DFT results

Task: estimate the r2SCAN result for TiTa4Mo (C2/m, #12).
Answer: interband part of Im ε(ω) at a photon energy of 0.5 eV 83, interband part of Im ε(ω) at a photon energy of 0.75 eV 41, interband part of Im ε(ω) at a photon energy of 1 eV 29, interband part of Im ε(ω) at a photon energy of 1.25 eV 25, interband part of Im ε(ω) at a photon energy of 1.5 eV 19 and interband part of Im ε(ω) at a photon energy of 2 eV 14